DFT results

When the reaction SiMe2(nBu)(NMe2) → C8H20NSi* + H* (by C-H scission, on the surface's metal atoms; SiMe2(nBu)(NMe2) = butyl(dimethylamino)dimethylsilane) on bare TiN(100) slab (1.16 nm² cell) is calculated with r²SCAN+rVV10 (remark: crowded by its periodic images), the Bader charge of the reacting Ti atom at the transition state is 1.84 e, the Bader charge of the reacting C atom at the transition state is -1.11 e and the Bader charge of the reacting H atom at the transition state is -0.20 e.